Calculated properties

O₇Y₂Zr₂ pyrochlore by r²SCAN+rVV10 (remark: doubtful) → hole effective mass (harmonic mean over directions) 1.242 mₑ
PbSSeZn (space group R3m) by DFT-PBE → calculated bandgap 1.15 eV
GeSi₂Sn (space group Pm), +1.5% biaxial strain in the (010) plane by DFT-PBE → lattice parameter a 7.239 Å, lattice parameter b 4.093 Å, unit-cell parameter c 7.274 Å, crystal density 4.039 g/cm³, average nearest-neighbour interatomic distance 2.472 Å, shortest Si nearest-neighbour distance 2.395 Å
GaSi (space group I4̄m2) by CHGNet 0.3.0 (machine-learned potential) → V/N 17.2 Å3/atom
FH₂La (space group P6/mmm) by GW (G0W0 from PBE) (remark: doubtful: the step to a band edge, which was taken from another method's bands, may not hold here) → calculated bandgap 3.66 eV
AsGa₃PSb (space group Imm2) by PET-MAD-S 1.6+D3(BJ) (machine-learned potential) → θD from the mean sound velocity 322.4 K
GeSi2N4 (space group P21/m), +3% biaxial strain in the (001) plane by DFT-PBEsol → V/N 11.5 Å3/atom
AlBN2 (space group P3m1) by GW (G0W0 from PBE) → calculated lowest direct bandgap 6.302 eV
Li₅NbO₅ (space group C2/m) by SevenNet-l3i5 (machine-learned potential) → lowest ω_opt(Γ) (< 0 if imaginary) -40.54 cm^-1
GeSi5N8 (space group Pm), -3.6% biaxial strain in the (001) plane by GFN1-xTB (tight binding) → calculated bandgap 3.99 eV
MoTe₄W, 2D sheet, +2% biaxial strain in its plane by DFT-PBEsol (remark: without LO-TO splitting) → highest-frequency Γ mode without LO–TO splitting 283 cm^-1
LaO₆Sr₂Zr (space group Fm3̄m) by DFT (r2SCAN) → E_f -3.08 eV atom⁻¹